Simulation summary

GePb (space group P63/mmc) by PW91 => energy of formation 0.29 eV/atom
CdCu2O4Si (space group P-3m1) by SevenNet-0 (machine-learned potential) => energy of formation -0.88 eV/atom
SbScSe2Te (space group R3m) by SevenNet-l3i5+D3(BJ) (machine-learned potential) => energy of formation -0.84 eV/atom
Cd3MgZnSeTe4 (space group C222) by PBE => energy of formation -0.56 eV/atom
ordered In0.5Ga0.5Se (space group P4/mmm) by PBEsol => energy of formation -0.44 eV/atom
Mg2Cr3AlO8 (space group C2/m) by PBE+U => energy of formation -2.82 eV/atom
CoCuSc2V2 (space group P4/mmm) by PET-OMat-S (machine-learned potential) => energy of formation 0.00 eV/atom
rhombohedral BiAlO3 (space group R3c) by r2SCAN => energy of formation -2.26 eV/atom
B2Ga2Mo (space group Imm2) by PBE => energy of formation 0.16 eV/atom
IrO4Ru (space group Cmmm) by PBEsol => energy of formation -1.04 eV/atom
Hf3O8W (space group C222) by PBEsol => energy of formation -3.06 eV/atom
Al5As2N3 (space group I-4m2) by PET-OMat-S (machine-learned potential) => energy of formation -0.73 eV/atom
AlGaIn2Se6 (space group R3) by PBEsol => energy of formation -0.53 eV/atom
Al10MoNb (space group R-3) by WC (remark: doubtful: it includes the strain energy of another functional's geometry) => energy of formation -0.25 eV/atom
ordered GaSb0.75P0.25 (space group P-43m) by LDA => energy of formation -0.17 eV/atom
CoPt2RuSi8 (space group P4mm) by PBEsol => energy of formation -0.50 eV/atom
pyrite-type cobalt diselenide by PET-OMat-S (machine-learned potential) => energy of formation -0.28 eV/atom; vs observed: formation enthalpy = -105.5 kJ/mol, or -0.3645 eV/atom (298.15 K, selected mean of calorimetric and electrochemical cell values)
Bi2Eu5P2 (space group Cmce) by PBE+U => energy of formation -0.93 eV/atom
CuPtTa2 (space group P4/mmm) by SevenNet-l3i5 (machine-learned potential) => energy of formation -0.19 eV/atom
AgLiO (space group F-43m) by PBE+D3(BJ) => energy of formation -0.69 eV/atom
Mg2Zn3O5 (space group R3m) by vdW-DF-cx (remark: doubtful: it includes the strain energy of another functional's geometry) => energy of formation -2.02 eV/atom
ZnIn2Se4 (space group Fd-3m) by TPSS (remark: doubtful: it includes the strain energy of another functional's geometry) => energy of formation -0.56 eV/atom
BaC2CaO6 (space group R-3m) by MACE-MPA-0 (machine-learned potential) => energy of formation -2.43 eV/atom
BiLuPY (space group R3m) by MACE-MPA-0 (machine-learned potential) => energy of formation -1.18 eV/atom